amorphous InGaZnO4 (cooled at 270 K/ps), Zn atom (bonded to 4 O; 3.72 Å from the defect) at an O vacancy holding one H (charge -1; as H on metal; the missing O was bonded to 2 In and 1 Ga; nearest metals Zn at 1.7 Å, In at 2.0 Å, In at 2.5 Å, Zn at 3.0 Å and Ga at 3.5 Å) by LAK on r2SCAN geometries (remark: such values missed their lab check; a learned potential made the glass; it may ionize in a larger cell; metals trap two of the electrons, and in HSE06 such forms are almost never as stable as charge +1) => C_Q (e²qQ/h) of ⁶⁷Zn -19.7 MHz
amorphous In-Ga-Zn oxide (In:Ga:Zn = 1:3:2), Zn atom (bonded to 4 O; 3.79 Å from the defect) at an O vacancy (charge 0; the missing O was bonded to 3 In and 1 Ga; nearest metals Ga at 1.7 Å, In at 2.2 Å, In at 2.5 Å, In at 2.6 Å and Zn at 3.1 Å) by LAK on r2SCAN geometries (remark: such values missed their lab check; a learned potential made the glass) => C_Q (e²qQ/h) of ⁶⁷Zn 18.4 MHz